DFT results

r²SCAN+rVV10 run on barium rhodium iodide (Ba₄RhI₄) (C2/m) finished: Ba 5d partial density of states at the Fermi level per eV per Ba atom = 0.52, Rh 4d partial density of states at the Fermi level per eV per Rh atom = 0.052, I 5p partial density of states at the Fermi level per eV per I atom = 0.030
DFT-r2SCAN run on francium thallium fluoride (Fr₂TlF₄) (I4/mmm) finished: Tl 6s partial density of states at the Fermi level per eV per Tl atom = 0.61, Tl 6p partial density of states at the Fermi level per eV per Tl atom = 0.028, F 2p partial density of states at the Fermi level per eV per F atom = 0.11
DFT-r2SCAN run on strontium platinum aluminum boride (Sr₂Pt₆AlB) (R3̄m) finished: Sr 4d partial density of states at the Fermi level per eV per Sr atom = 0.17, Pt 5d partial density of states at the Fermi level per eV per Pt atom = 0.22, Al 3p partial density of states at the Fermi level per eV per Al atom = 0.27, B 2p partial density of states at the Fermi level per eV per B atom = 0.42
DFT-r2SCAN run on Zn-In compound ZnIn (P6₃/mmc) finished: Zn 3d partial density of states at the Fermi level per eV per Zn atom = 0.009, In 5s partial density of states at the Fermi level per eV per In atom = 0.092, In 5p partial density of states at the Fermi level per eV per In atom = 0.38